compound  symmetry  functional  formation energy [eV/atom]  observed
Zr3Hf2S3  P-6m2  r²SCAN  -1.36  -
Pt2CdZn  I4/mmm  r²SCAN  -0.46  -
Sr2Ni5Si3  P-3m1  r2SCAN+rVV10  -0.52  -
HgAs2O6  P63/mcm  r2SCAN+rVV10  -1.20  -
VAs2  C2/m  r²SCAN  -0.43  -
Li2Cd2In  P4/mbm  r²SCAN  -0.20  -
ZnRb4SbCl3  P4/nmm  HSE  -1.52  -
MgAl2Se4  R-3m  HSE06+D3  -1.10  -
AlBr3  Imm2  r2SCAN+rVV10  -1.20  AlBr3 (monoclinic, P21/c): formation enthalpy -527.2 kJ/mol, or -1.366 eV/atom (298 K)
NaOH·2H2O  Pmm2  r2SCAN+rVV10  -1.15  -
H3O5LiSe  P1  r²SCAN  -1.12  -
Zn5Sr  Pnma  r²SCAN  -0.26  -
Au4Ba  Cmcm  r²SCAN  -0.53  -
GaMn3B  Pm-3m  r²SCAN  -0.14  -
MoTaSe  P4/nmm  r2SCAN+D4  -0.40  -
HgBF4  C2/m  HSE  -2.49  -
Ga2MgBr8  I-4m2  r2SCAN+rVV10  -1.08  -
HgCs4TeF4  P3m1  rev-vdW-DF2  -2.21  -
InK3SbAs  Pmc21  r²SCAN  -0.57  -
OsYB2  Pnma  r²SCAN  -0.62  -
C4H5O2N3  P1  r2SCAN+D4  -0.10  -
BeLi2C  P3m1  r²SCAN  0.16  -
BaMg4P  Cmmm  r²SCAN  -0.43  -
Y2O  I41/amd  r²SCAN  -2.05  -